DFT results

* Mn2AsPS6, sheet, +6% biaxial strain in its plane: PBEsol (remark: doubtful: the run may have ended in a false, metastable or unconverged electronic or spin state) largest on-site spin moment 3.581 Bohr magnetons, strain energy per atom 68.95 meV/atom, mean in-plane stress (σxx + σyy)/2 (negative in compression) 2.520 N/m
* rutile tantalum dioxide in #136, sheared by +2.25% between the [001] and [100] axes: PBEsol mean nearest-neighbour (NN) spacing 2.008 Å, distance from oxygen to the closest atom in its first coordination shell 2.008 Å, largest O–ligand distance in the first coordination shell 2.072 Å
* monoclinic TiZr₆GeO₁₆ in #5, (001)-plane biaxial strain: -3.6%, cell clamped out of plane: r²SCAN directionally averaged hole effective mass (harmonic mean) 1.820 mₑ, average in-plane stress (σxx + σyy)/2 (tensile > 0) -20.45 GPa
* InGaSb2 in P3m1, -3.6% uniaxial strain along [11-20]: MACE-MPA-0 (machine-learned potential) volume per atom 32.4 A^3/atom